Relaxed structures from a DFT study of an ordered monolayer of the alcohol C10H5F17O (R-OH → RO* + ½ H2, R = 1H,1H,2H,2H-perfluorodecyl) on bare Cu(100)

They can include metastable forms, forms that only their symmetry keeps from distorting, and reference structures, such as a clean host or a free molecule. Many lattices were held, and may come from another functional. Learned potentials proposed many of the starting structures, and made any amorphous part.

A slab (10 C, 20 Cu, 17 F, 4 H and 1 O atoms), relaxed in rev-vdW-DF2 with the first 10 atoms held:
52
Lattice="-5.035 2.5175 0 -2.5175 -5.035 0 0 0 36" pbc="T T F"
Cu -3.776 -3.776 1
Cu -6.294 -1.259 1
Cu -3.776 -1.259 1
Cu -1.259 -1.259 1
Cu -3.776 1.259 1
Cu -5.035 -2.518 2.78
Cu -2.518 -2.518 2.78
Cu -5.035 0 2.78
Cu -2.518 0 2.78
Cu 0 0 2.78
Cu -3.776 -3.779 4.569
Cu -6.299 -1.273 4.632
Cu -3.76 -1.26 4.63
Cu -1.273 -1.251 4.639
Cu -3.771 1.271 4.637
Cu -5.044 -2.49 6.421
Cu -2.485 -2.503 6.425
Cu -5.034 0 6.392
Cu -5.023 2.478 6.448
Cu -2.552 -0.005 6.457
O -3.705 -3.758 7.646
H -4.375 -1.649 8.867
C -3.556 -3.642 9.08
H -2.492 -3.458 9.308
C -4.418 -2.483 9.594
H -1.338 0.444 9.555
H -5.47 -2.794 9.701
F -4.83 0.203 10.622
F -2.643 -1.412 10.755
C -3.911 -1.955 10.918
C -4.822 -0.84 11.522
F -6.09 -1.35 11.604
F -3.801 -2.979 11.831
F -0.38 -0.666 12.668
F -3.158 0.252 12.817
C -4.407 -0.292 12.932
C -5.366 0.798 13.534
F -1.576 -2.265 13.649
F -4.363 -1.343 13.799
F -3.417 -4.07 14.721
F -6.204 -3.147 14.836
C -4.929 1.332 14.95
C -0.853 -0.105 15.565
F -2.104 -0.643 15.677
F -4.871 0.276 15.811
F -3.967 -2.452 16.81
F -6.735 -1.554 16.905
C -2.944 -4.625 16.982
C -3.884 -3.54 17.604
F -2.606 0.999 17.81
F -0.401 -0.638 17.855
F -3.365 -3.165 18.796

A slab (10 C, 20 Cu, 17 F, 4 H and 1 O atoms), relaxed in rev-vdW-DF2 with the first 10 atoms held:
52
Lattice="-5.035 2.5175 0 -2.5175 -5.035 0 0 0 36" pbc="T T F"
Cu -3.776 -3.776 1
Cu -6.294 -1.259 1
Cu -3.776 -1.259 1
Cu -1.259 -1.259 1
Cu -3.776 1.259 1
Cu -5.035 -2.518 2.78
Cu -2.518 -2.518 2.78
Cu -5.035 0 2.78
Cu -2.518 0 2.78
Cu 0 0 2.78
Cu -3.756 -3.788 4.617
Cu -3.761 -1.283 4.609
Cu -1.257 -1.257 4.647
Cu -6.306 -1.248 4.61
Cu -3.796 1.285 4.612
Cu -5.038 -2.518 6.352
Cu -5.002 -0.018 6.376
Cu -2.549 0.02 6.367
Cu -2.508 -2.453 6.484
Cu -5.049 2.454 6.522
O -2.389 -3.754 7.95
H -4.3 -3.927 8.804
H -3.49 -1.54 8.895
C -3.252 -3.685 9.087
C -3.185 -2.27 9.669
H -2.917 -4.427 9.834
H -2.148 -2.045 9.967
F -5.41 -2.341 10.523
F -4.52 0.21 10.529
C -4.089 -2.095 10.869
C -4.021 -0.657 11.476
F -2.7 -0.363 11.674
F -3.752 -3 11.849
F -5.146 1.911 12.544
F -6.118 -0.681 12.584
C -4.795 -0.432 12.821
C -4.659 1.006 13.441
F -4.329 -1.324 13.739
F -3.336 1.253 13.654
F -3.295 -4.018 14.579
F -1.705 -1.577 14.612
C -5.414 1.194 14.811
C -0.241 0.108 15.441
F -6.468 -2.132 15.614
F -4.915 0.293 15.705
F -3.909 -2.398 16.647
F -2.27 -0.008 16.709
C -0.942 0.278 16.834
C -3.356 -3.325 17.455
F -2.068 -2.994 17.693
F -0.379 -0.582 17.731
F -4.027 -3.326 18.631

A slab (10 C, 20 Cu, 17 F, 4 H and 1 O atoms), relaxed in rev-vdW-DF2 with the first 10 atoms held:
52
Lattice="-5.035 2.5175 0 -2.5175 -5.035 0 0 0 36" pbc="T T F"
Cu -3.776 -3.776 1
Cu -6.294 -1.259 1
Cu -3.776 -1.259 1
Cu -1.259 -1.259 1
Cu -3.776 1.259 1
Cu -5.035 -2.518 2.78
Cu -2.518 -2.518 2.78
Cu -5.035 0 2.78
Cu -2.518 0 2.78
Cu 0 0 2.78
Cu -3.789 -3.793 4.616
Cu -6.323 -1.273 4.611
Cu -3.745 -1.237 4.615
Cu -1.251 -1.242 4.614
Cu -3.775 1.255 4.644
Cu -2.511 -2.507 6.348
Cu -5.03 -2.475 6.351
Cu -5.051 -0.032 6.374
Cu -2.575 0.036 6.537
Cu -4.988 2.472 6.49
O -1.241 0.019 8.003
H -3.428 -2.968 8.326
C -3.523 -3.937 8.894
H -2.561 -4.09 9.409
H -3.116 1.189 9.438
F -4.945 -1.426 9.67
C -4.647 -3.774 9.928
C -4.531 -2.403 10.569
H -2.068 0.473 10.696
F -3.209 -2.123 10.864
F -6.677 -2.429 11.575
F -5.614 0.136 11.718
C -5.354 -2.223 11.883
C -5.208 -0.832 12.592
F -4.957 -3.198 12.756
F -3.888 -0.639 12.88
F -2.306 -3.392 13.668
F -1.268 -0.828 13.742
C -6.018 -0.671 13.931
C -5.856 0.738 14.612
F -5.587 -1.621 14.81
F -4.53 0.947 14.857
F -2.927 -1.808 15.74
F -1.893 0.756 15.783
C -1.597 -1.608 15.968
C -1.425 -0.201 16.634
F -6.186 -0.028 16.855
F -0.101 0.024 16.876
F -3.5 -0.226 17.864
C -2.173 -0.014 17.996
F -4.496 -3.774 18.408
F -1.685 -0.851 18.937

A slab (10 C, 24 Cu, 17 F, 4 H and 1 O atoms), relaxed in rev-vdW-DF2 with the first 12 atoms held:
56
Lattice="2.5175 7.5525 0 -5.035 0 0 0 0 36" pbc="T T F"
Cu -3.776 1.259 1
Cu -1.259 1.259 1
Cu -1.259 3.776 1
Cu 1.259 3.776 1
Cu -1.259 6.294 1
Cu 1.259 6.294 1
Cu -2.518 0 2.78
Cu 0 0 2.78
Cu -2.518 2.518 2.78
Cu 0 2.518 2.78
Cu -2.517 5.035 2.78
Cu 0 5.035 2.78
Cu -3.778 1.248 4.625
Cu -1.261 3.783 4.618
Cu -1.261 6.296 4.578
Cu 1.263 6.296 4.644
Cu -1.258 1.238 4.665
Cu 1.262 3.796 4.662
Cu -2.509 0.024 6.446
Cu -2.516 2.511 6.424
Cu 0.001 2.524 6.423
Cu 0.013 5.013 6.435
Cu -0.019 0.034 6.472
Cu -2.534 4.997 6.459
O -1.298 6.243 7.65
H -2.41 0.243 9.003
C -1.224 6.075 9.083
H -0.678 5.139 9.295
F 0.13 1.163 9.531
H -2.246 5.957 9.484
C -0.497 7.251 9.754
F -2.751 2.658 10.045
C -3.967 0.665 10.423
H 0.195 6.89 10.529
C -3.233 1.885 11.072
F -0.01 3.412 11.304
F -2.163 7.548 11.401
F -2.168 1.395 11.782
F -2.504 4.601 11.864
C -4.066 2.795 12.039
F 0.296 5.731 12.718
C -3.228 3.896 12.785
F 0.392 2.012 12.993
F -2.375 3.266 13.641
C 0.949 4.925 13.61
F -2.214 6.379 13.903
F -2.034 0.264 14.312
F 0.029 4.246 14.352
C 1.784 5.824 14.595
C 0.97 6.979 15.271
F -2.755 5.029 15.587
F 0.287 0.936 15.663
F -0.072 6.429 15.963
C -0.743 0.316 16.278
F -1.584 1.257 16.765
F 2.249 7.138 17.309

A slab (10 C, 24 Cu, 17 F, 4 H and 1 O atoms), relaxed in rev-vdW-DF2 with the first 12 atoms held:
56
Lattice="5.035 0 0 0 7.5525 0 0 0 36" pbc="T T F"
Cu 1.259 1.259 1
Cu 3.776 1.259 1
Cu 1.259 3.776 1
Cu 3.776 3.776 1
Cu 1.259 6.294 1
Cu 3.776 6.294 1
Cu 0 0 2.78
Cu 2.518 0 2.78
Cu 0 2.518 2.78
Cu 2.518 2.518 2.78
Cu 0 5.035 2.78
Cu 2.518 5.035 2.78
Cu 1.26 1.262 4.568
Cu 3.77 1.263 4.637
Cu 1.263 3.768 4.63
Cu 1.259 6.296 4.619
Cu 3.772 6.312 4.646
Cu 3.778 3.755 4.651
Cu 5.028 2.542 6.444
Cu 0.002 5.032 6.424
Cu 2.521 5.04 6.425
Cu 2.525 7.523 6.449
Cu 5.011 7.521 6.419
Cu 2.541 2.554 6.469
O 1.254 1.213 7.64
C 1.124 0.991 9.064
H 4.842 2.723 9.058
H 0.518 0.081 9.213
H 2.124 0.792 9.492
F 2.304 3.654 9.497
C 0.441 2.166 9.774
F 0.124 5.086 10.178
C 1.42 3.121 10.421
H 4.814 1.794 10.572
C 0.703 4.305 11.148
F 2.193 2.438 11.345
F 2.554 5.794 11.291
F 0.282 7.205 11.846
F 4.744 3.764 11.92
C 1.583 5.22 12.067
C 0.794 6.367 12.802
F 2.168 4.44 13.019
F 2.682 0.238 13.101
F 4.8 5.815 13.504
F 0.298 1.626 13.596
C 1.658 7.223 13.803
C 0.859 0.81 14.535
F 2.719 2.296 14.786
F 2.17 6.395 14.758
F 4.903 0.234 15.277
F 0.35 3.682 15.343
C 1.718 1.699 15.497
C 0.931 2.841 16.226
F 2.266 0.912 16.467
F 5.015 2.333 17.039
F 1.812 3.545 16.974

A slab (10 C, 24 Cu, 17 F, 4 H and 1 O atoms), relaxed in rev-vdW-DF2 with the first 12 atoms held:
56
Lattice="2.5175 7.5525 0 -5.035 0 0 0 0 36" pbc="T T F"
Cu -3.776 1.259 1
Cu -1.259 1.259 1
Cu -1.259 3.776 1
Cu 1.259 3.776 1
Cu -1.259 6.294 1
Cu 1.259 6.294 1
Cu -2.518 0 2.78
Cu 0 0 2.78
Cu -2.518 2.518 2.78
Cu 0 2.518 2.78
Cu -2.517 5.035 2.78
Cu 0 5.035 2.78
Cu -3.765 1.266 4.629
Cu -1.288 1.27 4.633
Cu -3.761 3.774 4.632
Cu -1.271 3.781 4.627
Cu -1.268 6.283 4.631
Cu 1.283 6.28 4.636
Cu 0.003 0.023 6.409
Cu -0.024 2.502 6.356
Cu 0.017 5.048 6.375
Cu 0 7.526 6.413
Cu -2.553 2.457 6.526
Cu -2.483 5.1 6.527
O -2.452 3.768 7.991
H -4.354 1.983 8.749
H 0.757 4.5 8.729
C -3.391 3.909 9.058
F -1.932 1.24 9.5
C -3.936 2.582 9.582
H -2.91 4.478 9.873
F -1.582 7.255 9.981
C -2.932 1.729 10.329
H 0.267 2.798 10.272
C -3.61 0.487 10.999
F 0.692 6.475 11.139
F -2.303 2.48 11.303
F -4.667 0.941 11.742
C -0.207 7.14 11.928
F -1.9 5.448 11.955
F 0.386 4.188 12.525
F -2.05 0.378 12.81
C -1.02 6.094 12.777
C -0.14 5.002 13.489
F -1.712 6.78 13.729
F -1.98 3.537 13.867
F 0.449 2.167 14.209
F 0.875 5.624 14.154
C -0.926 4.109 14.519
C -0.08 2.966 15.177
F -1.86 1.374 15.513
F -1.394 4.903 15.525
F 0.933 3.533 15.898
C -0.868 2.028 16.154
F 0.002 1.115 16.645
F -1.393 2.725 17.184

A slab (10 C, 28 Cu, 17 F, 4 H and 1 O atoms), relaxed in rev-vdW-DF2 with the first 14 atoms held:
60
Lattice="-7.5525 2.5175 0 -2.5175 -5.035 0 0 0 36" pbc="T T F"
Cu -3.776 -3.776 1
Cu -8.811 -1.259 1
Cu -6.294 -1.259 1
Cu -3.776 -1.259 1
Cu -1.259 -1.259 1
Cu -6.294 1.259 1
Cu -3.776 1.259 1
Cu -7.553 -2.517 2.78
Cu -5.035 -2.518 2.78
Cu -2.518 -2.518 2.78
Cu -7.553 0 2.78
Cu -5.035 0 2.78
Cu -2.518 0 2.78
Cu 0 0 2.78
Cu -6.282 -1.258 4.628
Cu -3.774 -1.257 4.589
Cu -1.274 -1.257 4.638
Cu -8.823 -1.244 4.629
Cu -6.279 1.244 4.632
Cu -6.283 -3.772 4.662
Cu -3.788 -3.78 4.66
Cu -7.564 -2.495 6.428
Cu -7.556 -0.004 6.415
Cu -7.523 2.501 6.406
Cu -2.502 -2.56 6.47
Cu -5.062 -2.517 6.451
Cu -5.063 0.042 6.466
Cu -2.488 0.018 6.472
O -3.815 -1.219 7.682
C -4.052 -1.218 9.108
F -1.105 -0.59 9.072
H -2.581 -2.8 9.348
H -4.997 -1.756 9.306
H -4.184 -0.176 9.45
C -2.939 -1.912 9.898
C -1.763 -1.013 10.218
F -6.266 1.79 10.289
F -7.885 -0.363 10.55
H -3.348 -2.262 10.86
F -2.196 0.137 10.854
C -8.263 0.815 11.145
C -6.963 1.635 11.455
F -6.556 -2.956 11.72
F -9.851 -2.169 11.918
F -5.578 -0.222 12.002
F -1.344 -1.991 12.325
C -6 0.976 12.514
C -7.252 -3.196 12.87
F -4.298 -2.813 13.08
F -7.676 -2.008 13.391
F -3.374 -0.047 13.463
F -6.686 0.752 13.669
C -3.767 1.177 13.922
C -4.998 -3.022 14.234
F -5.369 -1.817 14.756
F -1.027 0.174 14.789
F -4.448 1.014 15.095
C -4.004 -3.679 15.25
F -2.954 -2.838 15.407
F -4.59 -3.871 16.451

A slab (10 C, 28 Cu, 17 F, 4 H and 1 O atoms), relaxed in rev-vdW-DF2 with the first 14 atoms held:
60
Lattice="-7.5525 2.5175 0 -2.5175 -5.035 0 0 0 36" pbc="T T F"
Cu -3.776 -3.776 1
Cu -8.811 -1.259 1
Cu -6.294 -1.259 1
Cu -3.776 -1.259 1
Cu -1.259 -1.259 1
Cu -6.294 1.259 1
Cu -3.776 1.259 1
Cu -7.553 -2.517 2.78
Cu -5.035 -2.518 2.78
Cu -2.518 -2.518 2.78
Cu -7.553 0 2.78
Cu -5.035 0 2.78
Cu -2.518 0 2.78
Cu 0 0 2.78
Cu -6.274 -3.757 4.636
Cu -3.764 -3.769 4.635
Cu -6.28 -1.271 4.637
Cu -3.78 -1.27 4.643
Cu -8.825 -1.243 4.642
Cu -6.296 1.262 4.601
Cu -1.278 -1.276 4.652
Cu -7.578 -2.507 6.417
Cu -7.517 -0.014 6.416
Cu -2.521 0.008 6.388
Cu -5.038 0.053 6.397
Cu -7.543 2.468 6.406
Cu -5.095 -2.491 6.506
Cu -2.457 -2.531 6.533
O -3.799 -2.699 7.987
H -3.715 -0.787 8.853
C -3.953 -1.843 9.113
F -1.276 -1.132 9.251
H -5.009 -1.862 9.444
F -8.615 -0.803 9.588
C -1.605 -2.163 10.118
C -3.109 -2.284 10.307
F -6.321 1.039 10.402
H -3.327 -3.332 10.567
H -3.399 -1.663 11.169
F -6.629 -0.896 11.45
C -6.878 0.448 11.501
C -8.43 0.67 11.464
F -1.139 -0.53 11.758
F -3.995 1.086 11.864
F -1.438 -2.613 12.45
F -8.812 -2.635 12.727
C -6.195 1.043 12.79
C -4.679 0.678 12.977
F -4.565 -0.679 13.085
F -4.334 -3.429 13.354
F -6.875 0.599 13.89
F -6.687 -2.362 14.209
C -4.009 1.319 14.251
C -4.995 -4.012 14.396
F -2.268 -0.325 14.366
F -4.641 0.834 15.36
F -3.002 -3.716 15.633
C -4.333 -3.48 15.712
F -4.527 -2.15 15.857
F -4.823 -4.118 16.795

A slab (10 C, 28 Cu, 17 F, 4 H and 1 O atoms), relaxed in rev-vdW-DF2 with the first 14 atoms held:
60
Lattice="-7.5525 2.5175 0 -2.5175 -5.035 0 0 0 36" pbc="T T F"
Cu -3.776 -3.776 1
Cu -8.811 -1.259 1
Cu -6.294 -1.259 1
Cu -3.776 -1.259 1
Cu -1.259 -1.259 1
Cu -6.294 1.259 1
Cu -3.776 1.259 1
Cu -7.553 -2.517 2.78
Cu -5.035 -2.518 2.78
Cu -2.518 -2.518 2.78
Cu -7.553 0 2.78
Cu -5.035 0 2.78
Cu -2.518 0 2.78
Cu 0 0 2.78
Cu -6.275 -3.776 4.635
Cu -3.777 -3.774 4.589
Cu -8.82 -1.255 4.627
Cu -6.279 -1.272 4.63
Cu -6.307 1.269 4.626
Cu -3.764 -1.256 4.668
Cu -1.274 -1.263 4.66
Cu -7.555 -2.516 6.407
Cu -7.535 -0.017 6.422
Cu -5.05 0.027 6.418
Cu -7.526 2.477 6.443
Cu -5.054 -2.476 6.469
Cu -2.485 -2.518 6.47
Cu -2.548 -0.013 6.475
O -3.754 -3.833 7.682
C -3.57 -3.989 9.105
F -5.688 -1.86 9.148
H -0.533 0.087 9.286
H -3.147 0.49 9.293
H -2.915 -3.181 9.476
C -4.892 -4.014 9.878
C -5.407 -2.641 10.258
F -5.15 1.683 10.387
F -7.724 -0.641 10.544
H -2.23 0.463 10.819
F -4.443 -1.954 10.976
C -6.702 -2.715 11.128
C -7.298 -1.353 11.633
F -9.532 -2.13 11.962
F -6.41 -3.493 12.216
F -1.863 -1.863 12.169
F -6.316 -0.646 12.264
C -8.509 -1.507 12.63
C -1.498 -2.667 13.213
F -3.768 -3.378 13.481
F -8.13 -2.289 13.678
F -3.491 -0.583 13.849
F -8.048 0.462 13.909
C -2.73 -2.831 14.18
C -3.225 -1.493 14.83
F -5.576 -2.009 14.95
F -2.386 -3.681 15.191
F -2.245 -0.999 15.641
C -4.521 -1.626 15.7
F -4.792 -0.415 16.238
F -4.345 -2.516 16.7
